First-principles data

HISS predicts that Zn_Zr⁰ in Zr₂Zn₃ (No. 127) (supercell of 30 atoms) has a density of states within about 0.4 eV of the Fermi level of 0.393 states/eV per atom. GGA-PBEsol gives Ni_Cu (site 1 of 2) in Cu₃Si (No. 59) (1/24 substitution) a density of states within about 0.4 eV of the Fermi level of 0.276 states/eV per atom. SOGGA11 gives La_Ba (site 2 of 2) in BaGaGe (No. 194) (1/12 substitution) a density of states within about 0.4 eV of the Fermi level of 0.422 states/eV per atom. GGA-PBEsol predicts that v_Si⁰ (site 1 of 3) in Si₆C₅Ge (No. 115) (supercell of 48 atoms) has a density of states within about 0.4 eV of the Fermi level of 0.116 states/eV per atom. GGA-PBEsol predicts that a vanadium substitutional on Nb in NbSi (No. 198) (1/16 substitution) has a density of states within about 0.4 eV of the Fermi level of 0.518 states/eV per atom. GGA-PBEsol predicts that v_In⁰ (site 4 of 6) in In₃N₂As (No. 8) (supercell of 36 atoms) has a density of states within about 0.4 eV of the Fermi level of 0.241 states/eV per atom. HSE gives Pt_Ag in La₆AuAg (No. 12) (1/4 substitution) a density of states within about 0.4 eV of the Fermi level of 1.103 states/eV per atom. rev-vdW-DF2 gives Seᵢ⁰ in Y₈Si₃Te₃Se (No. 166) (supercell of 30 atoms) a density of states within about 0.4 eV of the Fermi level of 0.336 states/eV per atom. SOGGA predicts that W_Hf in HfNbNiGe₂ (No. 12) (1/6 substitution) (remark: doubtful: the average over energy may be far from the value at the Fermi level itself, and can even change the other way) has a density of states within about 0.4 eV of the Fermi level of 0.493 states/eV per atom. r²SCAN predicts that Tl_Al (13-fold site) in MnNi₂Al₃ (No. 123) (1/12 substitution) has a density of states within about 0.4 eV of the Fermi level of 0.442 states/eV per atom, a spin polarisation near the Fermi level of -2.31 %, a net spin moment of the cell of 12.3 μB and a largest spin moment on one atom of 3.338 μB. GGA-PBEsol gives Ga_Pd⁰ in PdNi₃Ga₃Al (No. 146) (supercell of 32 atoms) a density of states within about 0.4 eV of the Fermi level of 0.240 states/eV per atom. MGGAC predicts that I_S (site 2 of 3) in a sheet of MoVS₃Se (16.7% I substitution) has a density of states within about 0.4 eV of the Fermi level of 0.356 states/eV per atom. optB88-vdW gives v_Zn⁰ (next to 12 Zn) in Zn₇Al (No. 12) (supercell of 32 atoms) a density of states within about 0.4 eV of the Fermi level of 0.324 states/eV per atom. OFR2 gives Mo_Nb⁰ (site 2 of 2) in TaNb₂MoS₈ (No. 25) (supercell of 24 atoms) a density of states within about 0.4 eV of the Fermi level of 0.550 states/eV per atom. HSE gives ScTa₅Nb₁₀C₈ (No. 156) (middle dopant–dopant configuration) a density of states within about 0.4 eV of the Fermi level of 0.311 states/eV per atom. BEEF-vdW predicts that V₃SnSe₈ (No. 164) has a density of states within about 0.4 eV of the Fermi level of 0.741 states/eV per atom, a spin polarisation near the Fermi level of 76.78 % and a largest spin moment on one atom of 1.289 μB. HSE predicts that Pb_Nb in HfNb₂Mo₈ (No. 12) (25% Pb substitution) has a density of states within about 0.4 eV of the Fermi level of 0.500 states/eV per atom. optB88-vdW+U predicts that Lu substituting for Y in YCu2O4 (I41/a) (1 in 4) has a density of states within about 0.4 eV of the Fermi level of 0.222 states/eV per atom, a spin polarisation near the Fermi level of 99.76 %, a net spin moment of the cell of 4 μB and a largest spin moment on one atom of 0.409 μB. optB88-vdW predicts that B11 TiAu (P4/nmm) has a density of states within about 0.4 eV of the Fermi level of 0.641 states/eV per atom. HSE12 predicts that TaRhAl₂ (No. 123) has a density of states within about 0.4 eV of the Fermi level of 0.213 states/eV per atom. r²SCAN gives Si_Ge⁰ (site 2 of 2) in SnSi₄C₃Ge₂ (No. 156) (supercell of 30 atoms) a density of states within about 0.4 eV of the Fermi level of 0.132 states/eV per atom. GGA-PBEsol predicts that Inᵢ⁰ in Mg₇In (No. 12) (supercell of 32 atoms) has a density of states within about 0.4 eV of the Fermi level of 0.398 states/eV per atom. WC predicts that YPd₂Ga (No. 62) has a density of states within about 0.4 eV of the Fermi level of 0.514 states/eV per atom. HSE12 predicts that TiMo₃Se₈ (No. 25) has a density of states within about 0.4 eV of the Fermi level of 0.167 states/eV per atom.